Simulation summary

PBEsol predicts that BaN3Br (P21/m) (remark: doubtful) has a directionally averaged hole effective mass (harmonic mean) of 1.173 mₑ.

PBEsol predicts that Ga$_{5}$Sc$_{3}$N$_{8}$ (No. 119) has a directionally averaged hole effective mass (harmonic mean) of 1.511 mₑ, a G$_{H}$ of 60.95 GPa, an isotropic Young's modulus in the Voigt–Reuss–Hill (VRH) scheme of 162.9 GPa, a highest Γ-point phonon frequency of the simulation cell of 666.0 cm-1, a 50th-percentile optical transition energy of 5.918 eV and a ΔH$_{mix}$ relative to ScN (F$\bar{4}$3m) and GaN (F$\bar{4}$3m) of 80.88 meV per atom.